1. SiHCl3 adsorbed on Ru/Si-terminated CsCl-type RuSi(110) precovered with 3.1 PF3 per nm², supercell area of 0.97 nm²: rev-vdW-DF2 maximum Cl-Si bond length within the adsorbate 2.05 Å, r(Si–H) within the adsorbate 1.48 Å
2. Si2Cl6 on NiSi(111) with mixed Ni/Si termination and a Me-amd precoverage of 1.9 per nm², 1.54 nm² cell, Me-amd: N,N'-dimethylacetamidinate: rev-vdW-DF2 (remark: the search may have missed a lower arrangement of the layer) maximum Cl-Si bond length within the adsorbate 2.06 Å, adsorbate Si–Si bond length 2.34 Å
3. SiCl4 on Si-terminated CoSi2(111) with a preadsorbed CH2CHCH2 density of 6.3 × 10¹⁴ cm⁻², supercell area of 1.12 nm²: rev-vdW-DF2 (remark: the surface itself rearranges; the search may have missed a lower arrangement of the layer) maximum Cl-Si bond length within the adsorbate 2.04 Å